According to scalar-relativistic LDA, an isolated system of one neutral calcium atom and one neutral krypton atom (lowest-energy state found, with respect to the isolated atoms) (remark: not checked against measurements) has an interaction energy at a separation of 0.6 Å of 741.9 eV, an interaction energy at a separation of 0.7 Å of 463.9 eV, an interaction energy at a separation of 0.8 Å of 304.2 eV, an interaction energy at a separation of 0.9 Å of 202.4 eV, an interaction energy at a separation of 1 Å of 135.7 eV and an interaction energy at a separation of 1.1 Å of 92.47 eV.
According to scalar-relativistic r²SCAN, an isolated system of one neutral titanium atom and one neutral iron atom (lowest-energy state found, with respect to the isolated atoms) (remark: not checked against measurements; r2SCAN's free Ti atom has a configuration that isn't the lowest in CCSD(T)) has an interaction energy at a separation of 1.4 Å of -0.181 eV and an interaction energy at a separation of 1.5 Å of -2.014 eV.
At the scalar-relativistic ωB97M-V level, an isolated system of one neutral sodium atom and one neutral niobium atom (lowest-energy state found, with respect to the isolated atoms) (remark: not checked against measurements) shows an interaction energy at a separation of 0.5 Å of 923.9 eV, an interaction energy at a separation of 0.6 Å of 511.7 eV, an interaction energy at a separation of 0.7 Å of 296.4 eV, an interaction energy at a separation of 0.8 Å of 183.6 eV, an interaction energy at a separation of 0.9 Å of 120.6 eV and an interaction energy at a separation of 1 Å of 82.27 eV.
At the scalar-relativistic r²SCAN level, an isolated pair of neutral C and Ir atoms (lowest electronic state found, relative to the separate atoms) (remark: not checked against measurements) shows an interaction energy at a separation of 0.2 Å of 7286.6 eV, an interaction energy at a separation of 0.25 Å of 4467.7 eV, an interaction energy at a separation of 0.3 Å of 2919.3 eV, an interaction energy at a separation of 0.35 Å of 1967.1 eV, an interaction energy at a separation of 0.4 Å of 1360.7 eV and an interaction energy at a separation of 0.45 Å of 967.8 eV.